Task: estimate the ωB97M-V//r2SCAN+rVV10 result for the reaction Ru(tmm)(CO)3 → Ru(tmm)(CO)2* + CO (Ru(tmm)(CO)3 = tricarbonyl(trimethylenemethane)ruthenium) at a full inhibitor layer of octylphosphonic acid (bound by OctPO3H2 + OH* → PC8H18O3* + H2O; 0.7 per nm²) on methylated amorphous SiO2 (a model of SiOCH), with 2.8 Si-CH3 and 1.4 OH per nm² (1.45 nm² cell) (remark: not checked against measurements; one patch of a glass that a learned potential made; the slab may have a lower form).
Answer: reaction energy (from the separated reactants to the separated products) 0.83 eV

Q: What does optB88-vdW//r2SCAN+rVV10 give for the reaction [C5H7O2]* + RuCpEt(CO)2 → [C5H7O2]Ru(C5H5)Et(CO)* + CO (RuCpEt(CO)2 = dicarbonyl(cyclopentadienyl)(ethyl)ruthenium) at a full inhibitor layer of acetylacetone (enol) (bound by Hacac → C5H7O2* + ½ H2; 2.5 per nm²), less one molecule per cell, on bare Ru(0001) (1.57 nm² cell) (remark: not checked against measurements)?
A: The reaction energy (from the separated reactants to the separated products) is 0.70 eV.

Task: estimate the rev-vdW-DF2 result for the reaction Mo(PhEt)* + O* → Mo(cyclo[C(CHCH3)CHCHCHCHCH])* + OH* on Mo(111) (PhEt: ethylbenzene) (remark: this method puts whole depositions too far uphill).
Answer: reaction energy (each species adsorbed separately) 0.38 eV